Q: What does ωB97M-V//ωB97X-D3(BJ) give for gaseous ReO2H (name: hydridodioxorhenium) (remark: a ground state's spin is unsure)?
A: The Re 5d character of the vertically ionized orbital is 57 %, the O 2p character of the vertically ionized orbital is 33 %, the proportion of the orbital vacated on vertical ionisation lying outside the occupied shells of the free atoms is 5 % and the hole-orbital RMS radius (vertical ionisation) is 1.4 Å.

Task: estimate the PBEsol on r2SCAN+rVV10 geometries result for a Pca2_1 HfO$_{2}$ (111) slab in vacuum (2 cation layers) (polar along c, 4 O removed from each face per 45 Å² cell and 2 F added per O removed, polarity labels refer to the as-cut slab) (remark: not checked against measurements).
Answer: energy of the uncleaved crystal above the bulk monoclinic phase (space group P21/c) 60.0 meV per cation

Task: estimate the r2SCAN+rVV10 result for polar orthorhombic ZrO$_{2}$ whose cation sites are 3.12% Ga and 3.12% Sc, with 1.56% of the O sites vacant to compensate (σ = 0, Zr$_{30}$GaScO$_{63}$ SQS (one configuration), homogeneous P reversal through Pbcm, O anions traversing the metal planes).
Answer: average displacement of the anions with respect to the cations 0.725 Å and effective anion charge averaged over the switching path -2.01 e

Task: estimate the HSE06 on r2SCAN geometries result for hydrogen interstitial at the 90-degree C-core basal-plane Shockley partial in CSi (P6$_{3}$mc) (4H polytype, Burgers vector 1/3⟨1-100⟩, line along ⟨11-20⟩, glide plane (0001), core structure: glide set, with the single-period reconstruction, one defect per 12.3 Å of line) (remark: the same calculation in r2SCAN missed its lab check in Si; the clean core has a lower form, which was corrected for).
Answer: segregation energy from the bulk (charge state +1) to the dislocation core (charge state 0), Fermi level at mid-gap, sign chosen so that positive means attraction 1.92 eV and segregation energy to the dislocation for charge state -1, sign chosen so that positive means attraction 1.87 eV

Task: estimate the HSE06 on r2SCAN geometries result for an O atom (neighbours In at 2.09 Å (which has 4 O), In at 2.10 Å (5 O), In at 2.27 Å (6 O), In at 2.52 Å (6 O); 2.82 Å from the defect) at an O vacancy (charge +1; the missing O was bonded to 4 In; nearest metals In at 2.0 Å, In at 2.3 Å, In at 2.6 Å, In at 3.4 Å and In at 3.9 Å) in a-InGaO (In:Ga = 3:1) (remark: not checked against measurements; a learned potential made the glass; it may ionize in a larger cell; this form is never the stable one in HSE06).
Answer: isotropic ¹⁷O hyperfine constant a$_{iso}$ -53.8 MHz, oxygen-17 principal hyperfine parameter A of smallest magnitude -44.7 MHz, ¹⁷O HFC tensor principal value of intermediate magnitude -45.8 MHz and largest-magnitude principal component of the oxygen-17 hyperfine interaction -71.0 MHz

Q: What does r²SCAN give for a vanadium-for-calcium substitution in CaF$_{2}$ (Fm$\bar{3}$m)?
A: The m$_{loc}$(V), q = +2, PAW-sphere projection is 1.01 μB, the m$_{loc}$(V), q = +1, PAW-sphere projection is 1.90 μB, the m$_{loc}$(V), q = 0, PAW-sphere projection is 2.71 μB, the m$_{loc}$(V), q = -1, PAW-sphere projection is 3.11 μB and the m$_{loc}$(V), q = -3, PAW-sphere projection is 3.03 μB.

Task: estimate the ωB97M-V//r2SCAN+rVV10 result for the reaction [C2H3O2]* + Ru(acac)2(CO)2 → [C2H3O2]Ru(acac)2(CO)* + CO (Ru(acac)2(CO)2 = bis(acetylacetonato)dicarbonylruthenium) at a full inhibitor layer of acetic acid (bound by AcOH + OH* → C2H3O2* + H2O; 3.4 per nm²), less one molecule per cell, on amorphous SiO$_{2}$ surface with an OH density of 4.1 nm⁻² (lateral cell area: 1.45 nm²) (remark: not checked against measurements; one patch of a glass that a learned potential made; the slab has a lower form).
Answer: reaction energy before product desorption, relative to the separated reactants -0.14 eV

Task: estimate the RPBE on r2SCAN geometries result for Li on Zr's site at the I2 stacking fault on (0001) in Zr (P63/mmc) (remark: not checked against measurements).
Answer: segregation energy at the site closest to the fault plane (negative = bound) 0.018 eV and ΔE$_{seg}$ (most favorable site near the fault, negative = segregation favored) -0.071 eV

Q: What does TASK on r2SCAN+rVV10 geometries give for tetragonal (P4mm) BaTiO$_{3}$(001) sandwiched between SrO-terminated SrMoO$_{3}$(001) electrodes under short-circuit conditions (17-cation-layer film, TiO$_{2}$ termination, SrMoO$_{3}$ (cubic perovskite) strained to the film lattice, abrupt monodomain model) (remark: the same calculation in r2SCAN+rVV10 missed its lab check; carriers spilled into the film in r2SCAN+rVV10, so barriers and fields reflect a pinned band edge, not the interface; includes any change in the interface's bonding)?
A: The ΔΦ$_{B}$ for electrons (P away from electrode − P toward electrode) is 0.56 eV.

Q: What does B2GP-PLYP-D3(BJ)//ωB97X-D3(BJ) give for gaseous Mo(C6H6)(CO)⁻ (doublet, anion of: (benzene)(carbonyl)molybdenum)?
A: The E$_{elec}$(S = 3/2) − E$_{elec}$(S = 1/2) is 0.51 eV.

Task: estimate the r²SCAN result for the carbon impurity at a Σ13 (320)/[001] symmetric tilt grain boundary in face-centered cubic copper (solute in interstitial positions, 4.34 per nm² of boundary area).
Answer: d$_{min}$(C-Cu) 1.79 Å, Bader partial charge on the C solute -1.04 e and expansion normal to the boundary relative to the clean boundary 0.13 Å

Task: estimate the r²SCAN result for interstitial hydrogen in amorphous indium gallium zinc oxide (In:Ga:Zn = 3:1:1) (charge -1 (hydroxyl), O–Ga bond length 2.03 Å, O–In 2.18 and 2.22 Å, H to next O 2.14 Å) (remark: a learned potential made the glass; this method's wavenumbers just missed their lab check).
Answer: harmonic O-H stretching frequency 3640 1/cm, O-H bond length 0.971 Å and Bader net charge on hydrogen 0.58 e

Task: estimate the r2SCAN ΔSCF on r2SCAN+rVV10 geometries result for an O atom (in ClMoO2; bonded to Mo; accepting an H bond from O; one of 2 alike) of the adsorbed product of the step O-H* + MoO2Cl2 → O-MoO2Cl* + HCl on OH-terminated amorphous InGaZnO$_{4}$ (6.9 OH nm⁻²) (at a coverage of 0.86/nm²) (remark: not checked against measurements; one small patch, and a learned potential made the glass; the surface is metastable, as it has a lower form; the product may have lower forms; less sure, as electrons probably drifted into a level that the hole pulls down).
Answer: ΔE$_{B}$(O 1s) relative to Mo-bonded O in MoO$_{2}$Cl$_{2}$ gas -2.48 eV and final-state component ΔE$_{final}$ of the O 1s shift from O bonded to Mo in MoO$_{2}$Cl$_{2}$ gas -1.29 eV

Task: estimate the r2SCAN with HSE06 band edges result for $\mathrm{Ta_{i}}$ in N$_{2}$OSi$_{2}$ (Cmc2$_{1}$) (remark: a lower state may be missing; spin-orbit coupling matters here, and is left out; less sure for a partly filled d or f shell; an unsure finite-size correction; the host's gap may be too narrow).
Answer: trap level E$_{t}$ − E$_{v}$ (+2/+3) 2.06 eV, trap depth E$_{c}$ − E$_{t}$ (+2/+3) 4.56 eV, trap level E$_{t}$ − E$_{v}$ (0/+2) 3.51 eV, trap depth E$_{c}$ − E$_{t}$ (0/+2) 3.11 eV, trap level E$_{t}$ − E$_{v}$ (−3/−2) 5.89 eV and trap depth E$_{c}$ − E$_{t}$ (−3/−2) 0.72 eV

Task: estimate the HISS result for a Si dangling bond (backed by two N and one O) near the interface of Si4O5N2 on Si(001) (4.1 Å into the amorphous Si4O5N2 from interface 1) (remark: one site in one model; one charge is only metastable; the same calculation in HSE06 missed its lab check).
Answer: 0/-1 trap level above the silicon valence band edge 1.68 eV

Q: What does rev-vdW-DF2 give for Al(111) with adsorbed HfCl$_{4}$ and no other surface species or termination layer (intact molecule, surface coverage 0.91 nm^-2)?
A: The shortest bond from adsorbate Hf to surface Al is 2.88 Å.